Simulation summary

| Formula | Symmetry | Case | Method | Remark | Result |
|---|---|---|---|---|---|
| Pd$_{4}$BiAs$_{2}$ | P4$_{2}$/mnm | - | r2SCAN | - | DOS(E$_{F}$) (with SOC) 0.36 per eV per atom |
| Sc2MgPd | P4/mmm | - | r2SCAN | - | bare plasma frequency ω$_{pl}$ 4.22 eV; √⟨v_F²⟩ 4.86 ×10⁵ m/s; figure of merit ρ$_{0λ}$ 13.7 ×10⁻¹⁶ Ω m²; ħω_p,min 3.67 eV; largest principal plasma frequency 4.48 eV; ρλ along the most favorable axis 12.5 ×10⁻¹⁶ Ω m² |
| Th$_{2}$PuO$_{6}$ | P$\bar{3}$m1 | - | r2SCAN | - | formation energy per atom -3.98 eV/atom |
| LiTbS$_{2}$ | R$\bar{3}$m | - | HSE06 | 4f levels left out | calculated electronic band gap 2.80 eV |
| NbCoRuSn | F$\bar{4}$3m | - | r2SCAN shifted to the HSE06 gap | - | n$_{∞}$ 4.74; high-frequency dielectric constant 22.4; n(589 nm) 6.38; direct-transition absorption onset at α = 1 × 10⁴ cm⁻¹ 1.59 eV; calculated onset–gap separation (E$_{onset}$ − E$_{gap}$) 0.98 eV; direct-transition absorption onset at α = 10 × 10⁴ cm⁻¹ 1.68 eV |
| VFe$_{4}$Pt | F$\bar{4}$3m | - | r2SCAN+SOC | - | μ$_{orb}$ of V (spins ∥ a) -0.016 μ_B; μ$_{orb}$ of Fe (spins ∥ a) 0.051 μ_B; μ$_{orb}$ of Pt (spins ∥ a) 0.094 μ_B |
| HfNiIrZn | I$\bar{4}$m2 | Mössbauer signal from 193Ir nuclei | r2SCAN | - | δ(Ir) relative to metallic Ir 0.87 mm/s |
| Zr4Co3In16 | P4/mmm | - | r2SCAN | - | ε″ (interband, 0.5 eV) 53; ε″ (interband, 0.75 eV) 45; ε″ (interband, 1 eV) 34; ε″ (interband, 1.25 eV) 30; ε″ (interband, 1.5 eV) 28; ε″ (interband, 2 eV) 22 |
| TlNbTeO6 | Ima2 | - | r2SCAN shifted to the HSE06 gap | - | direct-transition absorption onset at α = 1 × 10⁴ cm⁻¹ 4.52 eV; calculated onset–gap separation (E$_{onset}$ − E$_{gap}$) 0.38 eV; direct-transition absorption onset at α = 10 × 10⁴ cm⁻¹ 4.99 eV; direct-transition absorption coefficient α(589 nm) 0.00 per μm; ideal solar cell efficiency η (thickness L = 0.5 μm, direct absorption) 0.0 % |
| ZrIrZn$_{2}$ | Pmmn | - | r2SCAN | - | ⟨q$_{Bader}$⟩(Zr) 1.64 e; ⟨q$_{Bader}$⟩(Ir) -1.61 e; ⟨q$_{Bader}$⟩(Zn) -0.01 e |
| YNbNi | Pmmn | - | r2SCAN | - | electric field gradient (EFG) V$_{zz}$ at yttrium nuclei 8.61 ×10²¹ V/m²; η$_{Q}$(Y) 0.00; electric field gradient (EFG) V$_{zz}$ at niobium nuclei 5.36 ×10²¹ V/m²; η$_{Q}$(Nb) 0.09; absolute value of the nuclear quadrupole coupling constant of niobium 41.5 MHz; highest zero-field quadrupole resonance frequency of the Nb nuclei 6.91 MHz |
| La$_{2}$Ir$_{4}$GaSi$_{3}$ | P$\bar{4}$m2 | - | r2SCAN | - | bare Drude plasma energy 3.86 eV; minimum unscreened plasma energy over polarizations 2.63 eV; lowest plasmon frequency 16.31 eV; total solar absorptance of an opaque surface 46 %; daylight transmittance of a 10 nm film 28 %; width of the hyperbolic frequency range 0.00 eV |
| Y2TiNbSi2 | P-4m2 | - | r2SCAN | - | stiffness coefficient c$_{11}$ 148 GPa; stiffness coefficient c$_{12}$ 95.6 GPa; stiffness coefficient c$_{13}$ 58.2 GPa; stiffness coefficient c$_{33}$ 174 GPa; stiffness coefficient c$_{44}$ 67.8 GPa; stiffness coefficient c$_{66}$ 83.6 GPa |
| dicesium carbonate (Cs$_{2}$CO$_{3}$) | Pnma | - | r2SCAN | elastically unstable | stiffness coefficient c$_{44}$ 15.1 GPa; stiffness coefficient c$_{55}$ 4.4 GPa; stiffness coefficient c$_{66}$ -7.2 GPa |
| poitevinite (CuSO$_{4}$·H$_{2}$O) | - | - | r2SCAN+rVV10 shifted to the HSE06 gap | - | direct-transition absorption onset at α = 1 × 10⁴ cm⁻¹ 4.27 eV; calculated onset–gap separation (E$_{onset}$ − E$_{gap}$) 0.03 eV; direct-transition absorption onset at α = 10 × 10⁴ cm⁻¹ 4.57 eV; direct-transition absorption coefficient α(589 nm) 0.00 per μm; ideal solar cell efficiency η (thickness L = 0.5 μm, direct absorption) 0.0 % |
| Rb$_{2}$Cd$_{2}$PdBr$_{8}$ | C2/m | - | r2SCAN+rVV10 | - | occupation n_4p per Br atom 5.5; occupied Br 4p band centre relative to the VBM -1.92 eV |
| Zr$_{6}$FeTe$_{2}$ | P$\bar{6}$2m | - | r2SCAN | - | ρλ along the worst axis 75.7 ×10⁻¹⁶ Ω m² |
| Zr$_{4}$SiC$_{3}$ | P6$_{3}$/mmc | - | HSE06 | - | calculated electronic band gap 0.00 eV |
| CuCd$_{2}$GaSe$_{4}$ | I$\bar{4}$2m | - | r2SCAN+rVV10 | - | occupation n_4p per Ga atom 1.7; occupation n_4p per Se atom 4.9; occupied Se 4p band centre relative to the VBM -3.12 eV |
| Sc$_{4}$Ni$_{2}$Cu$_{3}$ | P$\bar{3}$m1 | - | r2SCAN | - | average Bader volume per Sc atom 11.3 Å3; average Bader volume per Ni atom 20.7 Å3; average Bader volume per Cu atom 18.5 Å3 |
| Ta$_{2}$FeCo | Amm2 | - | r2SCAN | - | ⟨q$_{Bader}$⟩(Ta) 1.08 e; ⟨q$_{Bader}$⟩(Fe) -1.03 e; ⟨q$_{Bader}$⟩(Co) -1.12 e |
| NiRh6Ir5 | Cmmm | - | r2SCAN | - | average Bader volume per Ni atom 10.4 Å3; average Bader volume per Rh atom 13.2 Å3; average Bader volume per Ir atom 15.0 Å3 |
| LiPuF$_{4}$ | I4$_{1}$/a | - | r2SCAN shifted to the HSE06 gap | - | direct-transition absorption onset at α = 1 × 10⁴ cm⁻¹ 3.90 eV; calculated onset–gap separation (E$_{onset}$ − E$_{gap}$) 0.18 eV; direct-transition absorption onset at α = 10 × 10⁴ cm⁻¹ 6.85 eV; direct-transition absorption coefficient α(589 nm) 0.00 per μm; ideal solar cell efficiency η (thickness L = 0.5 μm, direct absorption) 0.1 % |
| BiMnSn$_{2}$Se$_{5}$ | Cmc2$_{1}$ | - | r2SCAN+rVV10 | - | Fermi-level DOS projected onto Bi 6s orbitals (per eV per Bi atom) 0.053; Fermi-level DOS projected onto Bi 6p orbitals (per eV per Bi atom) 0.043; Fermi-level DOS projected onto Mn 3d orbitals (per eV per Mn atom) 0.37; Fermi-level DOS projected onto Sn 5s orbitals (per eV per Sn atom) 0.12; Fermi-level DOS projected onto Sn 5p orbitals (per eV per Sn atom) 0.078; Fermi-level DOS projected onto Se 4p orbitals (per eV per Se atom) 0.40 |